Calculations on the reaction CH3C(CH)NCCHN* → CH2C(CH)NCCHN* + H* on Co/Si-terminated CoSi2(110) with harmonic transition-state theory on RPBE//rev-vdW-DF2 yield a log10 k_fwd (s⁻¹) at 200 °C of 0.1, a log10 k_fwd (s⁻¹) at 300 °C of 2.2, a log10 k_fwd (s⁻¹) at 400 °C of 3.6 and a log10 of the backward rate constant in site⁻¹ s⁻¹ at 300 °C and unit coverages of 10.6.
Calculations on the reaction TaBr5* → TaBr4* + Br* on Al-terminated Al3Ta(110) precovered with 7.2 Br per nm² (1.4 nm² cell) with harmonic transition-state theory on r2SCAN+rVV10//rev-vdW-DF2 (remark: the same calculation in rev-vdW-DF2 missed its lab check on clean surfaces' barriers; the surface itself rearranges; the layer has a lower arrangement that the search missed; the layer rearranges into a higher form than its reference, and a lower one may exist; may include a further rebuilding of the surface; only an estimate, as no saddle converged; may be too fast, as any rise to the separated fragments isn't counted) yield a log10 k_fwd (s⁻¹) at 200 °C of 2.4, a log10 k_fwd (s⁻¹) at 300 °C of 4.2 and a log10 k_fwd (s⁻¹) at 400 °C of 5.5.
With harmonic transition-state theory on RPBE//rev-vdW-DF2, we obtain for Mo(NH₃)P(PF₃)₃* dissociation to MoP(PF₃)₃* + NH₃* on β-Mo₂N(001) (Mo/N termination) a log10 k_fwd (s⁻¹) at 200 °C of 11.8, a log10 k_fwd (s⁻¹) at 300 °C of 12.1 and a log10 k_fwd (s⁻¹) at 400 °C of 12.3.
With harmonic transition-state theory on r2SCAN+rVV10//rev-vdW-DF2, we obtain for the reaction WCp2* + O* → W(Cp)* + cyclo[CH(O)CHCHCHCH]* on W(110) (remark: the same calculation in rev-vdW-DF2 missed its lab check on barriers; an adsorbate's ring lies on the surface, and has nearly left its metal; the saddle is only one stage's, and another may be higher; DFT didn't follow the whole path) a log10(kf/s⁻¹) at 200 °C, per site at unit coverages of -14.6, a log10(kf/s⁻¹) at 300 °C, per site at unit coverages of -9.9 and a log10(kf/s⁻¹) at 400 °C, per site at unit coverages of -6.5.
With harmonic transition-state theory on r2SCAN+rVV10//rev-vdW-DF2, we obtain for the reaction Hf(NH2)CpCl* → Hf(NH2)(Cp)* + Cl* on Hf/N-terminated HfN(100) (remark: the same calculation in rev-vdW-DF2 missed its lab check on barriers) a log10 k_fwd (s⁻¹) at 200 °C of 8.0, a log10 k_fwd (s⁻¹) at 300 °C of 8.8, a log10 k_fwd (s⁻¹) at 400 °C of 9.3 and a log10 of the backward rate constant in site⁻¹ s⁻¹ at 300 °C and unit coverages of 8.4.
Calculations on IrF₆* + H* → IrF₅* + HF* over Ir(211) at an H precoverage of 5.5 per nm² (cell cross-section 1.09 nm^2) with harmonic transition-state theory on RPBE//rev-vdW-DF2 (remark: only an estimate, as no saddle converged; may be too fast, as any rise to the separated fragments isn't counted) yield a log10(kf/s⁻¹) at 200 °C, per site at unit coverages of 3.3, a log10(kf/s⁻¹) at 300 °C, per site at unit coverages of 5.1 and a log10(kf/s⁻¹) at 400 °C, per site at unit coverages of 6.4.
Calculations on the reaction Ru(Me-amd)2(CO)2* → Ru(CH3NC(CH3)NCH2)(Me-amd)(CO)2* + H* on Ru(0001) precovered with 3.8 NH per nm² (1.59 nm² cell, Me-amd: N,N'-dimethylacetamidinate) with harmonic transition-state theory on rev-vdW-DF2 (remark: this method missed its lab check on clean surfaces' barriers; may be too fast, as any rise to the separated fragments isn't counted) yield a log10 k_fwd (s⁻¹) at 200 °C of 8.9, a log10 k_fwd (s⁻¹) at 300 °C of 9.6, a log10 k_fwd (s⁻¹) at 400 °C of 10.1 and a log10 of the reactive sticking probability at 300 °C, assuming no blocking by the layer of 0.0.
Calculations on CH₃CCH* → CH₂CCH* + H*, Al/Cu-terminated θ-CuAl₂(101) with harmonic transition-state theory on RPBE//rev-vdW-DF2 yield a log10 k_fwd (s⁻¹) at 200 °C of -3.6, a log10 k_fwd (s⁻¹) at 300 °C of -0.7, a log10 k_fwd (s⁻¹) at 400 °C of 1.3, a log10 of the backward rate constant in site⁻¹ s⁻¹ at 300 °C and unit coverages of 3.9 and a log10 of the reaction probability per incident gas molecule at 300 °C of -7.9.
Calculations on Rh(CH₂CHCH₂)₃* → Rh(CH₂CHCH₂)₂(CH₂CHCH)* + H* on Rh(111) precovered with 7.6 CO/nm² (cell cross-section 1.57 nm^2) with harmonic transition-state theory on rev-vdW-DF2 (remark: this method missed its lab check on clean surfaces' barriers; an adsorbed state may be short-lived; may be too fast, as any rise to the separated fragments isn't counted) yield a log10 k_fwd (s⁻¹) at 200 °C of 9.6, a log10 k_fwd (s⁻¹) at 300 °C of 10.2 and a log10 k_fwd (s⁻¹) at 400 °C of 10.7.
Calculations on HCOOH(ad) → CHOH(ad) + O(ad) on Cp/Mo(321) (Cp precoverage 2.4 × 10¹⁴ cm⁻²) (cell cross-section 1.67 nm^2) with harmonic transition-state theory on RPBE//rev-vdW-DF2 (remark: the layer has a lower arrangement that the search missed) yield a log10 k_fwd (s⁻¹) at 200 °C of 10.7, a log10 k_fwd (s⁻¹) at 300 °C of 11.1, a log10 k_fwd (s⁻¹) at 400 °C of 11.4 and a log10 of the backward rate constant in site⁻¹ s⁻¹ at 300 °C and unit coverages of 0.8.
With harmonic transition-state theory on optB88-vdW//rev-vdW-DF2, we obtain for the dissociation of adsorbed AlH(CH₃)Cl into adsorbed AlHCl and CH₃ on the Al-terminated NiAl(100) surface (remark: the same calculation in rev-vdW-DF2 missed its lab check on barriers) a log10 k_fwd (s⁻¹) at 200 °C of 7.2, a log10 k_fwd (s⁻¹) at 300 °C of 8.2, a log10 k_fwd (s⁻¹) at 400 °C of 8.8, a log10 of the backward rate constant in site⁻¹ s⁻¹ at 300 °C and unit coverages of 6.1 and a log10 of the reaction probability per incident gas molecule at 300 °C of 0.0.
Calculations on the HfSi(210) surface reaction SiFI₃* → SiI₃* + F* (Si-terminated slab, cell edges b < c < a) with harmonic transition-state theory on RPBE//rev-vdW-DF2 (remark: an adsorbate has partly split; it probably has a faster way to split) yield a log10 k_fwd (s⁻¹) at 200 °C of -1.6, a log10 k_fwd (s⁻¹) at 300 °C of 0.8, a log10 k_fwd (s⁻¹) at 400 °C of 2.6 and a log10 of the backward rate constant in site⁻¹ s⁻¹ at 300 °C and unit coverages of -3.9.
Calculations on Cl transfer to the surface (MoO₂Cl₂* → MoO₂Cl* + Cl*) on the Si-terminated Mo₃Si(110) slab with a preadsorbed Mo layer of 17.7 atoms nm⁻² (cell cross-section 1.35 nm^2) with harmonic transition-state theory on RPBE//rev-vdW-DF2 (remark: an adsorbed state may be short-lived; it may split as it lands; may be too fast, as any rise to the separated fragments isn't counted) yield a log10 k_fwd (s⁻¹) at 200 °C of 12.6, a log10 k_fwd (s⁻¹) at 300 °C of 12.6 and a log10 k_fwd (s⁻¹) at 400 °C of 12.6.
With harmonic transition-state theory on optB88-vdW//rev-vdW-DF2, we obtain for the reaction Al(CH₃)₂* + CuI* → Al(CH₃)₂I* + Cu* on Al/Cu-terminated η2-CuAl(001) (axes b < c < a) (remark: the same calculation in rev-vdW-DF2 missed its lab check on barriers) a log10(kf/s⁻¹) at 200 °C, per site at unit coverages of 5.4, a log10(kf/s⁻¹) at 300 °C, per site at unit coverages of 6.7, a log10(kf/s⁻¹) at 400 °C, per site at unit coverages of 7.6 and a log10 of the backward rate constant in site⁻¹ s⁻¹ at 300 °C and unit coverages of 8.7.
Calculations on the surface step Si₃H₈* → SiH₃SiH₂* + SiH₃* on Si-terminated tetragonal MoSi₂(112) with a preadsorbed (CH₃)₃CN coverage of 2.4 nm⁻² (cell cross-section 1.65 nm^2) with harmonic transition-state theory on RPBE//rev-vdW-DF2 (remark: the barrier may be too high, as the path starts above the reactants' lowest state; the layer rearranges into a higher form than its reference, and a lower one may exist; only an estimate, as no saddle converged; the reactant is unbound in this method, so this means little) yield a log10 k_fwd (s⁻¹) at 200 °C of -11.1, a log10 k_fwd (s⁻¹) at 300 °C of -7.1 and a log10 k_fwd (s⁻¹) at 400 °C of -4.3.
With harmonic transition-state theory on optB88-vdW//rev-vdW-DF2, we obtain for the surface reaction Al(N(CH₃)₂)2Cl(ads) → Al(N(CH₃)₂)2(ads) + Cl(ads) on Ni₂Al₃(101̄1) with Al termination (remark: the same calculation in rev-vdW-DF2 missed its lab check on barriers) a log10 k_fwd (s⁻¹) at 200 °C of 3.8, a log10 k_fwd (s⁻¹) at 300 °C of 5.7, a log10 k_fwd (s⁻¹) at 400 °C of 7.0, a log10 of the backward rate constant in site⁻¹ s⁻¹ at 300 °C and unit coverages of 9.0 and a log10 of the reaction probability per incident gas molecule at 300 °C of 0.0.
With harmonic transition-state theory on rev-vdW-DF2, we obtain for the reaction Zr(cyclo[CCHCHCHCH])(Cp)* → Zr(Cp)* + cyclo[CCHCHCHCH]* on Al-terminated D023-ZrAl3(110) (remark: this method missed its lab check on barriers; an adsorbate's ring lies on the surface, and has nearly left its metal) a log10 k_fwd (s⁻¹) at 200 °C of 3.1, a log10 k_fwd (s⁻¹) at 300 °C of 4.9 and a log10 k_fwd (s⁻¹) at 400 °C of 6.2.
Calculations on the reaction Ta(NH2)(HI)I4* → Ta(NH2)I4* + HI* on N-terminated ε-TaN(10-11) with harmonic transition-state theory on optB88-vdW//rev-vdW-DF2 (remark: the same calculation in rev-vdW-DF2 missed its lab check on barriers; further bonds break past the saddle) yield a log10 k_fwd (s⁻¹) at 200 °C of 10.1, a log10 k_fwd (s⁻¹) at 300 °C of 10.6, a log10 k_fwd (s⁻¹) at 400 °C of 10.9 and a log10 of the backward rate constant in site⁻¹ s⁻¹ at 300 °C and unit coverages of -19.0.
With harmonic transition-state theory on rev-vdW-DF2, we obtain for the reaction AlH(CH3)2* → AlH(CH3)* + CH3* on Al/Ir-terminated IrAl(110) precovered with 15.6 Ir per nm² (1.02 nm² cell) (remark: this method missed its lab check on clean surfaces' barriers; a bond is so stretched that an adsorbate may be little more than its pieces; a pose with a barely broken bond is lower; an adsorbed state may be short-lived; it may split as it lands; further bonds break past the saddle) a log10 k_fwd (s⁻¹) at 200 °C of 9.4, a log10 k_fwd (s⁻¹) at 300 °C of 10.0 and a log10 k_fwd (s⁻¹) at 400 °C of 10.4.
Calculations on SiH₂I₂(ads) → SiH₂I(ads) + I(ads) over O-precovered (12.3 per nm²) Ru/Si-terminated RuSi(110) of the CsCl type (cell cross-section 0.97 nm^2) with harmonic transition-state theory on RPBE//rev-vdW-DF2 (remark: the surface itself rearranges; the layer rearranges into a lower form than its reference; it may split as it lands; the layer has a lower arrangement that the search missed; counts from the reactant's rearranged layer; the search may have missed a lower arrangement of the layer; may include a further rebuilding of the surface; the reactant is unbound in this method, so this means little) yield a log10 k_fwd (s⁻¹) at 200 °C of -8.2, a log10 k_fwd (s⁻¹) at 300 °C of -4.5 and a log10 k_fwd (s⁻¹) at 400 °C of -1.9.
Calculations on Si₃H₈* dissociation to SiH₃SiHSiH₃* and H* on the Ni/Si-terminated NiSi(111) surface at a preadsorbed Cl coverage of 6.9 nm⁻² (cell cross-section 1.16 nm^2) with harmonic transition-state theory on optB88-vdW//rev-vdW-DF2 (remark: the same calculation in rev-vdW-DF2 missed its lab check on clean surfaces' barriers; an adsorbed state may be short-lived; no saddle was found on the path) yield a log10 k_fwd (s⁻¹) at 200 °C of 2.2, a log10 k_fwd (s⁻¹) at 300 °C of 4.0 and a log10 k_fwd (s⁻¹) at 400 °C of 5.2.
With harmonic transition-state theory on optB88-vdW//rev-vdW-DF2, we obtain for the decomposition of surface-bound SiH₄ to surface-bound SiH₃ and H on Si-terminated PtSi(011) (b < a < c) bearing an Cl precoverage of 6.3 per nm² (cell cross-section 1.58 nm^2) (remark: the same calculation in rev-vdW-DF2 missed its lab check on clean surfaces' barriers; the surface itself rearranges) a log10 k_fwd (s⁻¹) at 200 °C of 5.2, a log10 k_fwd (s⁻¹) at 300 °C of 6.1, a log10 k_fwd (s⁻¹) at 400 °C of 6.8, a log10 of the backward rate constant in site⁻¹ s⁻¹ at 300 °C and unit coverages of 7.7 and a log10 of the reactive sticking probability at 300 °C, assuming no blocking by the layer of -5.9.
With harmonic transition-state theory on r2SCAN+rVV10//rev-vdW-DF2, we obtain for the reaction Al(CH3CH(CH2)CH3)3Cl* + Co(tmeda)Cl* → Co(CH3CH(CH2)CH3)(tmeda)Cl* + Al(CH3CH(CH2)CH3)2Cl* on Al/Co-terminated CoAl(110) (tmeda: tetramethylethylenediamine) (remark: the same calculation in rev-vdW-DF2 missed its lab check on barriers; the energy of spin polarization is rev-vdW-DF2's; may be too high, as its change with spin is borrowed; only an estimate, as no saddle converged; the slab's lower magnetic state isn't used) a log10(kf/s⁻¹) at 200 °C, per site at unit coverages of -11.3, a log10(kf/s⁻¹) at 300 °C, per site at unit coverages of -7.1 and a log10(kf/s⁻¹) at 400 °C, per site at unit coverages of -4.2.
Calculations on the reaction Co(CO)2(NO)* → Co(CO)2* + NO* on Co(0001) with harmonic transition-state theory on optB88-vdW//rev-vdW-DF2 (remark: the same calculation in rev-vdW-DF2 missed its lab check on barriers; a ligand is bound by another atom than usual) yield a log10 k_fwd (s⁻¹) at 200 °C of 11.8, a log10 k_fwd (s⁻¹) at 300 °C of 12.0 and a log10 k_fwd (s⁻¹) at 400 °C of 12.1.